DFT results

[r2SCAN] monoclinic Gd2O5Ta (Cm) (remark: the magnetic order is undecided): largest local moment = 6.87 μB, μ0M = 0.00 T, energy of the lowest non-ferromagnetic order relative to the ferromagnetic state = -2 meV per magnetic atom
[r2SCAN] tetragonal Cu2OsRe3S8 (I-42m): calculated band gap = 0.00 eV
[r2SCAN+rVV10] tetragonal CaO4SrTi (P4/nmm): calculated band gap = 2.38 eV
[r2SCAN] orthorhombic HfSiW(112) slab (Pnma): E_surf = 2.56 J/m^2
[r2SCAN] rhombohedral BaH6Si (R-3m) (remark: the crystal is unstable): decomposition energy per H2 released = 0.26 eV per molecule
[r2SCAN+rVV10] orthorhombic AlSb4Y3 (Pmn21): net magnetization = 0.00 Bohr magnetons per atom
[r2SCAN] tetragonal GaGeMn2 (I4/mmm): modulus of rigidity (G) = 51 GPa, Young modulus = 129 GPa
[r2SCAN] tetragonal MnO6Ru2(103) slab (P42/mnm): E_surf = 1.66 J/m^2
[G0W0@r2SCAN] orthorhombic Bi2Se3 (Pnma), start: r²SCAN, carriers: electrons: G₀W₀ conduction-band effective mass in the light-mass direction = 0.38 m₀, maximum eigenvalue of the G0W0 electron effective mass tensor = 0.75 m₀, assured DOS mass md* for electrons from G₀W₀ = 0.82 m₀, G0W0 Fermi surface complexity factor for electrons = 2.4, assured n-type complexity factor calculated with G0W0 = 2.4
[r2SCAN] cubic O7Tc2Y2 (Fd-3m): energy gain ΔE of the lowest spin order identified, collinear or noncollinear, vs. the candidate's own order = 0.0 meV per magnetic atom, non-collinear energy gain ΔE at fixed cell and atomic positions = 0.0 meV per magnetic atom, energy gain of noncollinear order over the lowest collinear state = 0.0 meV per magnetic atom, E(lowest coplanar or collinear) − E(noncoplanar) = 0.0 meV per magnetic atom, stabilization energy of the lowest collinear or noncollinear state relative to the ferromagnet = 49 meV per magnetic atom, magnetisation μ₀M with spins free to rotate = 0.00 T
[r2SCAN+rVV10] orthorhombic FeGeTe3 (Pmn21): volume = 23.8 Å³/atom
[LDA] triclinic HLi3O5W (P-1), compare: mixture: V0 (LDA) = 8.55 Å³/atom, LDA formation energy = -2.308 eV/atom